| Formula | System | Functional | Remark | Result |
|---|---|---|---|---|
| gaseous V(NtBu)H3 | name: (tert-butylimido)trihydridovanadium | binary-encounter-Bethe (BEB) theory on Hartree-Fock orbitals with an ωB97M-V threshold | not checked against measurements; its ionization threshold is unsure | electron-impact TICS at 10 eV 0.00390 Å²; electron-impact TICS at 12 eV 0.428 Å²; electron-impact TICS at 15 eV 1.92 Å²; electron-impact TICS at 20 eV 5.69 Å²; electron-impact TICS at 30 eV 11.2 Å²; electron-impact TICS at 50 eV 15.8 Å² |
| amorphous Ga2O3 | Ga atom (bonded to 5 O at 1.88 to 2.00 Å) (the higher in coupling of 2 such), non-defective cell, melt-quench realization 5 | HSE06 on r2SCAN geometries | such values missed their lab check; a learned potential made the glass; the sign means little, as η is near 1 | nuclear quadrupole coupling constant C_Q of ⁷¹Ga 21.3 MHz |
| reaction [Ge(OH)6]²⁻ + C6H6O ⇌ [Ge(C6H5O)(OH)5]²⁻ + H2O in aqueous solution | ligand, in any protonation state: phenolate | LC-ωPBE-D3(BJ)/SMD//B3LYP-D4 with no outer waters | not checked against measurements, and ωB97M-V/SMD's mean absolute error on binding constants is 9.3 log units | decimal logarithm of the equilibrium constant K at 25 °C 0.5 |
| amorphous oxide of In and Ga in the atomic ratio 1:2 | Ga atom (bonded to 4 O; 3.33 Å from the defect) at an O vacancy holding two H (charge +2; as one H on metal and a hydroxyl; the missing O was bonded to 2 In and 1 Ga; nearest metals Ga at 1.9 Å, In at 2.3 Å, In at 2.4 Å, In at 3.4 Å and Ga at 3.5 Å) | DFT-r2SCAN | such values missed their lab check; a learned potential made the glass; includes a lasting rearrangement of the glass | nuclear quadrupole coupling constant C_Q of ⁷¹Ga 3.1 MHz; η (EFG) 0.77 |